r²SCAN predicts that Zn at the grain boundary of a Σ7 (321)[-111] symmetric tilt bicrystal of fcc Rh (substituting for Rh, 1.23 solute atoms per nm²) has a minimum Zn-Rh distance of 2.47 Å, a Bader charge of the Zn solute of 0.43 e and a segregation-induced normal expansion of the grain boundary, relative to the undecorated boundary of -0.02 Å.